formula	symmetry	case	lab value	theory	remark	result
B₆P₃AsSb₂	P3m1	-	-	GGA-PBEsol	-	isotropic shear modulus μ (Hill approximation) 116.3 GPa; VRH-averaged elastic modulus E 271.7 GPa; single-crystal elastic constant C11 297.5 GPa; single-crystal elastic constant C12 59.90 GPa; single-crystal elastic constant C13 43.50 GPa; single-crystal elastic constant C33 338.7 GPa
bcc Sn	Im3̄m	at 3 GPa	Sn (α, Fd-3m) at ambient pressure: band gap = 0.0 eV (0 K)	HSE06	-	calculated band gap 0.00 eV
Ir-Cu-Al compound Ir₂CuAl₄	R3̄m	+1% biaxial strain in the (0001) plane	-	optB88-vdW	-	calculated band gap 0.00 eV
praseodymium aluminum hydride PrAlH₆	R3̄m	-	-	GGA-PBEsol	-	total magnetic moment per atom 0.25 Bohr magnetons per atom
titanium niobium carbide Ti₃Nb₃C₄	P3m1	-	-	HSE06	-	V/N 12.8 Å³ per atom
ordered Ga₀.₅In₀.₅P	P3m1	-	-	GGA-PBEsol	-	lowest optical phonon frequency at Γ (imaginary shown as negative) 44.11 cm^-1
manganese chromium fluoride MnCrF₆	R3̄	-	-	GGA-PBEsol	-	calculated band gap 0.00 eV
BaSr2CaS4	Cmmm	-3% biaxial strain in the (001) plane, other dimensions held	-	HSE06	-	calculated minimum vertical band gap 3.084 eV; reciprocal of the direction-averaged inverse hole effective mass 0.521 m0; strain-induced change in total energy 21.07 meV atom⁻¹; direction-averaged in-plane stress σip (positive for tension) -4.291 GPa
Co-Pt-Pd compound Co₆PtPd	P4/mmm	-	-	r2SCAN-L	-	calculated band gap 0.00 eV
ordered Si₀.₅Ge₀.₅O₂	I4̄	-	-	SCAN0	-	calculated minimum vertical band gap 7.902 eV
Ga7N3As3Sb	Imm2	+1% uniaxial strain along [100]	-	PET-MAD-S 1.6 (machine-learned potential)	-	V/N 18.0 Å³ per atom
FeBiTe	P21/c	on the lattice of FeSbTe	-	revTPSS	-	reciprocal of the direction-averaged inverse hole effective mass 0.443 m0
hafnium zirconium tin telluride HfZrSnTe₆	P3m1	-0.8% biaxial strain in the (11-20) plane	-	HSE06	-	DOS near EF (about ±0.2 eV) 0.124 states/eV per atom
chalcopyrite SnCdAs₂	-	+3% biaxial strain in the (001) plane	unstrained SnCdAs2 (chalcopyrite, I-42d): a = 6.093, c = 11.936 Å (300 K), density = 5.72 g/cm³	r²SCAN	-	lattice constant a 6.329 Å; c 11.60 Å; ρ 5.448 g/cm³; avg. NN distance rNN 2.653 Å; minimum distance from Cd to its nearest neighbors 2.693 Å; maximum distance from Cd to its first-shell neighbors 2.693 Å
aluminum silicide Al₆Si₅	R3̄c	at 20 GPa	-	HSE06	-	lattice constant a 10.56 Å; c 10.99 Å; ρ 2.837 g/cm³; avg. NN distance rNN 2.321 Å; minimum distance from Si to its nearest neighbors 2.276 Å; maximum distance from Si to its first-shell neighbors 2.472 Å
C₅H₅Cl₃Zr	P2₁/m	at 1.5 GPa	-	LDA	-	CBM effective mass 2.08 m0
AuAsSe	P2₁/m	-	-	r²SCAN	-	ρ 9.319 g/cm³; avg. NN distance rNN 2.537 Å; lattice constant a 4.018 Å; unit-cell parameter b 3.744 Å; c 8.332 Å; β (conventional cell) 93.87 °
SbIn₃Se₆	P2₁/m	on the lattice of SbIn3S6	-	HSE06	-	calculated minimum vertical band gap 1.754 eV
Mn-Ni-Mg compound MnNi₆Mg	P6̄m2	-	-	PET-OMat-S (machine-learned potential)	without LO-TO splitting	ω_max(Γ) 368 cm^-1
yttrium copper selenide Y₃CuSe₆	P1̄	-	-	r2SCAN+SOC	-	V/N 25.3 Å³ per atom
CoPtGeSi3	R3m	-	-	rVV10	-	DOS near EF (about ±0.2 eV) 0.226 states/eV per atom
Pd-Cu compound Pd₅Cu₃	P4/mmm	+1.5% shear strain between [100] and [001]	-	r²SCAN	-	DOS near EF (about ±0.2 eV) 0.947 states/eV per atom; strain-induced change in total energy 0.879 meV atom⁻¹; stress in shear 1.362 GPa
wurtzite-derived Zn₂PN₃	-	-1.2% uniaxial strain along [100]	-	GLLB-SC	-	CBM effective mass 0.33 m0
HfNi2Zn	P4/mmm	-	-	HSE06	-	Debye temperature ΘD from the average sound velocity 315.9 K